DFT results

When LiZrRhSn [F-43m] is calculated with HSE06, the conduction-band effective mass is 2.23 m₀. We ran optPBE-vdW on AuLaO<sub>2</sub> [P2/c, no. 13] and found that its conduction-band effective mass is 0.52 m₀. We ran PBEsol on As<sub>3</sub>Be<sub>2</sub>BiSi<sub>2</sub> [C2, no. 5] and found that its conduction-band effective mass is 0.28 m₀. When triclinic rubrene (C<sub>42</sub>H<sub>28</sub>) [P-1, no. 2] is calculated with HSE06+D3 (remark: doubtful), the conduction-band effective mass is 4.76 m₀. When silicon dioxide [P2<sub>1</sub>/c, no. 14] is calculated with r2SCAN, the conduction-band effective mass is 0.51 m₀. Experimentally, SiO2 (amorphous) has an electron mass of 0.5 m_e (film, tunnelling effective mass, thermally grown thin oxide, Fowler-Nordheim tunnelling). We ran PBEsol on Ga4AlP5 [R3m] (+2.4% biaxial strain in the (0001) plane) and found that its conduction-band effective mass is 0.19 m₀. When C<sub>6</sub>HfSi<sub>2</sub>Ti<sub>3</sub> [P3m1, no. 156] (+2.4% uniaxial strain along [11-20]) is calculated with r2SCAN (remark: doubtful), the conduction-band effective mass is 0.82 m₀. When BeS [P-3m1] is calculated with LMBJ, the conduction-band effective mass is 0.55 m₀. We ran AM05 on MgO<sub>4</sub>Sr [C2, no. 5] (+1.5% biaxial strain in the (100) plane, other dimensions held) and found that its conduction-band effective mass is 1.38 m₀. We ran LDA on PbS<sub>2</sub>Sn [Amm2, no. 38] (on the lattice of PbSnSe2) and found that its conduction-band effective mass is 0.14 m₀. We ran HSE06+D3 on C<sub>10</sub>H<sub>6</sub>In<sub>2</sub>F<sub>4</sub>N<sub>4</sub> [C2/m, no. 12] and found that its conduction-band effective mass is 1.30 m₀. When ordered Sn<sub>0.125</sub>Si<sub>0.875</sub>C [R3m, no. 160] (-1% biaxial strain in the (0001) plane) is calculated with GFN1-xTB (tight binding), the conduction-band effective mass is 0.81 m₀.